Simulation summary

## two H trapped at one O vacancy in amorphous InGaZnO4, mean of the values at the individual sites
HISS results
remark: a learned potential made the glass; not checked against measurements; some of its traps are shallow in r2SCAN, and may ionise in a larger cell
(0/+2) defect level below the bottom of the conduction band: -0.22 eV
(+2/0) charge transition level below the conduction band minimum, after any downhill hop in each charge state: -0.17 eV